First-principles data

HISS+SOC run on AuTlS2 (100) surface [P4/mbm, no. 127], 7.4 Å film finished: ionization energy = 6.10 eV
r²SCAN run on Ba4Ti3O10 [Fmm2, no. 42], titanium-site zirconium (site 1 of 2), 1 in 6 finished: substitution energy = -0.85 eV
r²SCAN+D3(BJ) run on 1T-NbS2 [P-3m1] finished: density of states within about 0.4 eV of the Fermi level = 0.520 states/eV per atom
LAK run on CsRbIn2Br4 [C2, no. 5] (remark: doubtful: it includes the strain energy of another functional's geometry) finished: energy of mixing from CsInBr2 and RbInBr2 in the C2/c structure = 4.956 meV/atom